{"formula": "L12 Ni₃Fe (111)", "case": "film thickness 6.0 Å", "xc": "LDA", "surface energy σ [J/m2]": 2.6}
{"formula": "Pb5 Sb1 (101̄0)", "sg": "R32, rhombohedral", "case": "film thickness 6.9 Å", "xc": "PBEsol", "surface energy σ [J/m2]": 0.3}
{"formula": "Al2 Cu1 (001)", "sg": "C2/m, monoclinic", "case": "film thickness 9.0 Å", "xc": "PBEsol", "remark": "doubtful: it includes the strain energy of another functional's geometry", "surface energy σ [J/m2]": 0.9}
{"formula": "Cd1 Hg1 S1 Se1 (112̄0)", "sg": "P3m1, trigonal", "case": "film thickness 4.2 Å", "xc": "MACE-MPA-0 (machine-learned potential)", "surface energy σ [J/m2]": 0.1}
{"formula": "tetragonal BaO2", "sg": "I4/mmm", "case": "(001) surface, 16.9 Å film", "xc": "optB86b-vdW", "remark": "doubtful: it includes the strain energy of another functional's geometry", "surface energy σ [J/m2]": 0.5}
{"formula": "FePd", "sg": "R-3m", "case": "(10-10) surface, 5.4 Å film", "xc": "SevenNet-0 (machine-learned potential)", "surface energy σ [J/m2]": 1.9}
{"formula": "C1 N1 Ti1 V1 (112̄0)", "sg": "R3m, rhombohedral", "case": "film thickness 5.9 Å", "xc": "PBEsol", "surface energy σ [J/m2]": 3.1}
{"formula": "BeZn2SSe2", "sg": "P3m1", "case": "(11-20) surface, 7.6 Å film", "xc": "SevenNet-0 (machine-learned potential)", "surface energy σ [J/m2]": 0.2}